First-principles data

Task: estimate the harmonic transition-state theory on optB88-vdW//rev-vdW-DF2 result for the splitting of Al(CH<sub>3</sub>)Br<sub>2</sub>* into AlBr<sub>2</sub>* and CH<sub>3</sub>* on the Al<sub>3</sub>Ti(110) surface with aluminum as the outermost layer (remark: the same calculation in rev-vdW-DF2 missed its lab check on barriers).
Answer: log₁₀ of the forward rate constant k<sub>f</sub> (s⁻¹) at 200 °C 8.4, log₁₀ of the forward rate constant k<sub>f</sub> (s⁻¹) at 300 °C 9.1, log₁₀ of the forward rate constant k<sub>f</sub> (s⁻¹) at 400 °C 9.5, log10 of the reverse reaction rate per site in s⁻¹ at unit coverages and 300 °C 11.2 and log10 of the reactive sticking probability at 300 °C 0.0

Task: estimate the harmonic transition-state theory on optB88-vdW//rev-vdW-DF2 result for the surface reaction N<sub>2</sub>H<sub>4</sub>(ads) → NH<sub>2</sub>NH(ads) + H(ads) on Cp-covered Ru(0001) (1.3 Cp nm⁻²) (surface cell area 1.59 nm²) (remark: the same calculation in rev-vdW-DF2 missed its lab check on clean surfaces' barriers).
Answer: log₁₀ of the forward rate constant k<sub>f</sub> (s⁻¹) at 200 °C 5.3, log₁₀ of the forward rate constant k<sub>f</sub> (s⁻¹) at 300 °C 6.7, log₁₀ of the forward rate constant k<sub>f</sub> (s⁻¹) at 400 °C 7.7 and log10 of the reverse reaction rate per site in s⁻¹ at unit coverages and 300 °C -0.3

Task: estimate the harmonic transition-state theory on optB88-vdW//rev-vdW-DF2 result for the dissociation of adsorbed CHC into adsorbed C2 and H on the Al/Rh-terminated RhAl(110) surface (remark: the same calculation in rev-vdW-DF2 missed its lab check on barriers).
Answer: log₁₀ of the forward rate constant k<sub>f</sub> (s⁻¹) at 200 °C 0.9, log₁₀ of the forward rate constant k<sub>f</sub> (s⁻¹) at 300 °C 3.1, log₁₀ of the forward rate constant k<sub>f</sub> (s⁻¹) at 400 °C 4.6 and log10 of the reverse reaction rate per site in s⁻¹ at unit coverages and 300 °C 4.2

Q: What does harmonic transition-state theory on optB88-vdW//rev-vdW-DF2 give for the reaction CHCHCHCHC* → CHCHCHC* + CH* on Rh(111) (remark: the same calculation in rev-vdW-DF2 missed its lab check on barriers)?
A: The log₁₀ of the forward rate constant k<sub>f</sub> (s⁻¹) at 200 °C is 1.7, the log₁₀ of the forward rate constant k<sub>f</sub> (s⁻¹) at 300 °C is 3.7, the log₁₀ of the forward rate constant k<sub>f</sub> (s⁻¹) at 400 °C is 5.2 and the log10 of the reverse reaction rate per site in s⁻¹ at unit coverages and 300 °C is 4.0.

Q: What does harmonic transition-state theory on rev-vdW-DF2 give for the reaction cod* + O* → cyclo[CCH2CH2CHCHCH2CH2CH]* + OH* on Ir(111) (cod: 1,5-cyclooctadiene) (remark: this method missed its lab check on barriers)?
A: The log10 of the site-normalized forward rate constant in s⁻¹ at unit coverages, 200 °C is 4.2, the log10 of the site-normalized forward rate constant in s⁻¹ at unit coverages, 300 °C is 5.8, the log10 of the site-normalized forward rate constant in s⁻¹ at unit coverages, 400 °C is 6.9 and the log10 of the reverse reaction rate per site in s⁻¹ at unit coverages and 300 °C is 4.1.

Task: estimate the harmonic transition-state theory on optB88-vdW//rev-vdW-DF2 result for the RhCl₃(a) + SiCl₃(a) → RhCl₂(a) + SiCl₄(a) step at the silicon-terminated (011) plane of the MnP-type phase of RhSi (indexed with b < a < c) (remark: the same calculation in rev-vdW-DF2 missed its lab check on barriers; further bonds break past the saddle).
Answer: log10 of the site-normalized forward rate constant in s⁻¹ at unit coverages, 200 °C 1.8, log10 of the site-normalized forward rate constant in s⁻¹ at unit coverages, 300 °C 3.7, log10 of the site-normalized forward rate constant in s⁻¹ at unit coverages, 400 °C 5.1 and log10 of the reverse reaction rate per site in s⁻¹ at unit coverages and 300 °C 7.9

Q: What does harmonic transition-state theory on r²SCAN+rVV10//rev-vdW-DF2 give for SiHF(ads) → SiH(ads) + F(ads) on C54-TiSi<sub>2</sub>(131) (Si/Ti termination, a < b < c) (remark: the same calculation in rev-vdW-DF2 missed its lab check on barriers; the saddle is mainly another motion than the bond's breaking)?
A: The log₁₀ of the forward rate constant k<sub>f</sub> (s⁻¹) at 200 °C is 10.7, the log₁₀ of the forward rate constant k<sub>f</sub> (s⁻¹) at 300 °C is 11.0, the log₁₀ of the forward rate constant k<sub>f</sub> (s⁻¹) at 400 °C is 11.3 and the log10 of the reverse reaction rate per site in s⁻¹ at unit coverages and 300 °C is 5.6.

Task: estimate the harmonic transition-state theory on optB88-vdW//rev-vdW-DF2 result for the reaction Mo(CO)2* → Mo(CO)* + CO* on Mo(321) (remark: the same calculation in rev-vdW-DF2 missed its lab check on barriers; the saddle has no imaginary mode on a rigid slab).
Answer: log₁₀ of the forward rate constant k<sub>f</sub> (s⁻¹) at 200 °C 6.0, log₁₀ of the forward rate constant k<sub>f</sub> (s⁻¹) at 300 °C 7.2, log₁₀ of the forward rate constant k<sub>f</sub> (s⁻¹) at 400 °C 8.0 and log10 of the reverse reaction rate per site in s⁻¹ at unit coverages and 300 °C 9.2

Q: What does harmonic transition-state theory on RPBE//rev-vdW-DF2 give for the elementary step SiCl<sub>3</sub>* + * → SiCl<sub>2</sub>* + Cl* on W(110)?
A: The log₁₀ of the forward rate constant k<sub>f</sub> (s⁻¹) at 200 °C is 11.1, the log₁₀ of the forward rate constant k<sub>f</sub> (s⁻¹) at 300 °C is 11.3, the log₁₀ of the forward rate constant k<sub>f</sub> (s⁻¹) at 400 °C is 11.5 and the log10 of the reverse reaction rate per site in s⁻¹ at unit coverages and 300 °C is 6.7.

Task: estimate the harmonic transition-state theory on r²SCAN+rVV10//rev-vdW-DF2 result for the CHNH<sub>2</sub>* → CHNH* + H* step on the Si-terminated IrSi(011) slab (axes b < a < c) (remark: the same calculation in rev-vdW-DF2 missed its lab check on barriers).
Answer: log₁₀ of the forward rate constant k<sub>f</sub> (s⁻¹) at 200 °C 6.5, log₁₀ of the forward rate constant k<sub>f</sub> (s⁻¹) at 300 °C 7.6, log₁₀ of the forward rate constant k<sub>f</sub> (s⁻¹) at 400 °C 8.5 and log10 of the reverse reaction rate per site in s⁻¹ at unit coverages and 300 °C 2.2

Task: estimate the harmonic transition-state theory on RPBE//rev-vdW-DF2 result for the fragmentation of surface-bound Al(CH₃CH(CH₂)CH₃)Cl₂ into AlCl₂ and CH₃CH(CH₂)CH₃ adsorbates on the aluminum-terminated (110) facet of Al₃Ta.
Answer: log₁₀ of the forward rate constant k<sub>f</sub> (s⁻¹) at 200 °C 7.1, log₁₀ of the forward rate constant k<sub>f</sub> (s⁻¹) at 300 °C 8.1, log₁₀ of the forward rate constant k<sub>f</sub> (s⁻¹) at 400 °C 8.8, log10 of the reverse reaction rate per site in s⁻¹ at unit coverages and 300 °C 10.7 and log10 of the reactive sticking probability at 300 °C -2.1

Q: What does harmonic transition-state theory on rev-vdW-DF2 give for the reaction AlH(Cp)* → Al(Cp)* + H* on Al/Sc-terminated Al3Sc(111) (remark: this method missed its lab check on barriers)?
A: The log₁₀ of the forward rate constant k<sub>f</sub> (s⁻¹) at 200 °C is 11.5, the log₁₀ of the forward rate constant k<sub>f</sub> (s⁻¹) at 300 °C is 11.8, the log₁₀ of the forward rate constant k<sub>f</sub> (s⁻¹) at 400 °C is 12.1 and the log10 of the reverse reaction rate per site in s⁻¹ at unit coverages and 300 °C is 10.6.

Q: What does harmonic transition-state theory on rev-vdW-DF2 give for the step Co(c-CCHCHCHCH)(CO)<sub>2</sub>(ad) → Co(CO)<sub>2</sub>(ad) + c-CCHCHCHCH(ad) at the Al/Co-terminated (110) face of CoAl (remark: this method missed its lab check on barriers; no saddle, and the path may rise further)?
A: The log₁₀ of the forward rate constant k<sub>f</sub> (s⁻¹) at 200 °C is -1.5, the log₁₀ of the forward rate constant k<sub>f</sub> (s⁻¹) at 300 °C is 1.1, the log₁₀ of the forward rate constant k<sub>f</sub> (s⁻¹) at 400 °C is 3.0 and the log10 of the reverse reaction rate per site in s⁻¹ at unit coverages and 300 °C is 6.3.

Task: estimate the harmonic transition-state theory on rev-vdW-DF2 result for MoO(NH)(OH)Cl<sub>2</sub>* decomposition to Mo(NH)(OH)Cl<sub>2</sub>* + O* over Mo/N-terminated β-Mo<sub>2</sub>N(001) (remark: this method missed its lab check on barriers).
Answer: log₁₀ of the forward rate constant k<sub>f</sub> (s⁻¹) at 200 °C -1.2, log₁₀ of the forward rate constant k<sub>f</sub> (s⁻¹) at 300 °C 1.3 and log₁₀ of the forward rate constant k<sub>f</sub> (s⁻¹) at 400 °C 3.1

Q: What does harmonic transition-state theory on optB88-vdW//rev-vdW-DF2 give for CH<sub>3</sub>CH<sub>2</sub>CHC(ads) → CH<sub>3</sub>CHCHC(ads) + H(ads) on Si-terminated CoSi<sub>2</sub>(111) (remark: the same calculation in rev-vdW-DF2 missed its lab check on barriers)?
A: The log₁₀ of the forward rate constant k<sub>f</sub> (s⁻¹) at 200 °C is 3.1, the log₁₀ of the forward rate constant k<sub>f</sub> (s⁻¹) at 300 °C is 4.8, the log₁₀ of the forward rate constant k<sub>f</sub> (s⁻¹) at 400 °C is 5.9 and the log10 of the reverse reaction rate per site in s⁻¹ at unit coverages and 300 °C is 5.6.

Task: estimate the harmonic transition-state theory on RPBE//rev-vdW-DF2 result for the reaction Ni(acac)* → Ni* + acac* on Al/Ni-terminated NiAl(110) precovered with 12.8 Al per nm² (0.94 nm² cell, acac: acetylacetonate) (remark: an adsorbed state may be short-lived).
Answer: log₁₀ of the forward rate constant k<sub>f</sub> (s⁻¹) at 200 °C 12.2, log₁₀ of the forward rate constant k<sub>f</sub> (s⁻¹) at 300 °C 12.3 and log₁₀ of the forward rate constant k<sub>f</sub> (s⁻¹) at 400 °C 12.4

Q: What does harmonic transition-state theory on RPBE//rev-vdW-DF2 give for the reaction Al(C2H5)2F* → Al(C2H5)2* + F* on Al-terminated RuAl(100)?
A: The log₁₀ of the forward rate constant k<sub>f</sub> (s⁻¹) at 200 °C is 4.2, the log₁₀ of the forward rate constant k<sub>f</sub> (s⁻¹) at 300 °C is 5.8, the log₁₀ of the forward rate constant k<sub>f</sub> (s⁻¹) at 400 °C is 7.0, the log10 of the reverse reaction rate per site in s⁻¹ at unit coverages and 300 °C is 10.1 and the log10 of the reactive sticking probability at 300 °C is -4.7.

Task: estimate the harmonic transition-state theory on rev-vdW-DF2 result for the reaction Ni(CH2CHCH2)(Cp)* → Ni(cyclo[CCHCHCHCH])(CH2CHCH2)* + H* on Ni-terminated δ-Ni2Si(100) (axes b < a < c) (remark: this method missed its lab check on barriers; close to its periodic image, so may depend on the cell's size; the barrier may be too low, as DFT didn't follow the whole path).
Answer: log₁₀ of the forward rate constant k<sub>f</sub> (s⁻¹) at 200 °C -0.5, log₁₀ of the forward rate constant k<sub>f</sub> (s⁻¹) at 300 °C 1.9, log₁₀ of the forward rate constant k<sub>f</sub> (s⁻¹) at 400 °C 3.6, log10 of the reverse reaction rate per site in s⁻¹ at unit coverages and 300 °C 1.6 and log10 of the reactive sticking probability at 300 °C 0.0

Task: estimate the harmonic transition-state theory on optB88-vdW//rev-vdW-DF2 result for SiBrCl<sub>3</sub>(ads) → SiCl<sub>3</sub>(ads) + Br(ads) on Si-terminated TaSi<sub>2</sub>(10-12) (remark: the same calculation in rev-vdW-DF2 missed its lab check on barriers).
Answer: log₁₀ of the forward rate constant k<sub>f</sub> (s⁻¹) at 200 °C 7.9, log₁₀ of the forward rate constant k<sub>f</sub> (s⁻¹) at 300 °C 8.7, log₁₀ of the forward rate constant k<sub>f</sub> (s⁻¹) at 400 °C 9.2, log10 of the reverse reaction rate per site in s⁻¹ at unit coverages and 300 °C -1.1 and log10 of the reactive sticking probability at 300 °C -3.4

Q: What does harmonic transition-state theory on r²SCAN+rVV10//rev-vdW-DF2 give for the reaction CH2OH* → HCHO* + H* on Si-terminated PtSi(011) (axes b < a < c) (remark: the same calculation in rev-vdW-DF2 missed its lab check on barriers)?
A: The log₁₀ of the forward rate constant k<sub>f</sub> (s⁻¹) at 200 °C is 4.0, the log₁₀ of the forward rate constant k<sub>f</sub> (s⁻¹) at 300 °C is 5.3, the log₁₀ of the forward rate constant k<sub>f</sub> (s⁻¹) at 400 °C is 6.2 and the log10 of the reverse reaction rate per site in s⁻¹ at unit coverages and 300 °C is -3.5.

Q: What does harmonic transition-state theory on RPBE//rev-vdW-DF2 give for Ta(CH<sub>3</sub>O)<sub>2</sub>N* decomposition to Ta(CH<sub>3</sub>O)<sub>2</sub>* + N* on the N termination of ε-TaN(10-11)?
A: The log₁₀ of the forward rate constant k<sub>f</sub> (s⁻¹) at 200 °C is -0.8, the log₁₀ of the forward rate constant k<sub>f</sub> (s⁻¹) at 300 °C is 1.7, the log₁₀ of the forward rate constant k<sub>f</sub> (s⁻¹) at 400 °C is 3.5 and the log10 of the reverse reaction rate per site in s⁻¹ at unit coverages and 300 °C is 9.0.

Q: What does harmonic transition-state theory on rev-vdW-DF2 give for cleavage of iodine from surface-bound MoOI<sub>4</sub>, with MoOI<sub>3</sub> and I both staying adsorbed, on tetragonal MoSi<sub>2</sub>(112) terminated by silicon (remark: this method missed its lab check on barriers; the surface itself rearranges)?
A: The log₁₀ of the forward rate constant k<sub>f</sub> (s⁻¹) at 200 °C is 10.6, the log₁₀ of the forward rate constant k<sub>f</sub> (s⁻¹) at 300 °C is 10.8 and the log₁₀ of the forward rate constant k<sub>f</sub> (s⁻¹) at 400 °C is 11.0.

Task: estimate the harmonic transition-state theory on optB88-vdW//rev-vdW-DF2 result for the reaction Hf(N(CH3)2)(NH)* + H* → Hf(NH)* + HN(CH3)2* on Hf/N-terminated HfN(100) (remark: the same calculation in rev-vdW-DF2 missed its lab check on barriers; the program warned about an electronic state; the saddle is only one stage's, and another may be higher; DFT didn't follow the whole path).
Answer: log10 of the site-normalized forward rate constant in s⁻¹ at unit coverages, 200 °C -13.1, log10 of the site-normalized forward rate constant in s⁻¹ at unit coverages, 300 °C -8.3, log10 of the site-normalized forward rate constant in s⁻¹ at unit coverages, 400 °C -5.0 and log10 of the reverse reaction rate per site in s⁻¹ at unit coverages and 300 °C 7.0

Task: estimate the harmonic transition-state theory on rev-vdW-DF2 result for Me-amd* + NH<sub>3</sub>* → HMe-amd* + NH<sub>2</sub>* on the Ni(111) surface (HMe-amd: N,N'-dimethylacetamidine, Me-amd: N,N'-dimethylacetamidinate) (remark: this method missed its lab check on barriers).
Answer: log10 of the site-normalized forward rate constant in s⁻¹ at unit coverages, 200 °C 3.6, log10 of the site-normalized forward rate constant in s⁻¹ at unit coverages, 300 °C 4.8, log10 of the site-normalized forward rate constant in s⁻¹ at unit coverages, 400 °C 5.6 and log10 of the reverse reaction rate per site in s⁻¹ at unit coverages and 300 °C 9.7